DFT results

| Crystal | Space group | Case | Method | Result |
|---|---|---|---|---|
| CdI2-type VTe$_2$ | - | free-standing 2D crystal, thickness of 2 layers | PBE+D3(BJ) | avg. NN distance r$_{NN}$ 2.674 angstrom; z$_{max}$ − z$_{min}$ of the atomic positions 9.970 angstrom; mean spacing of neighbouring layers 6.486 angstrom |
| Nb$_6$C$_2$N | No. 149 | - | PBEsol | mean atomic volume 13.5 A^3/atom |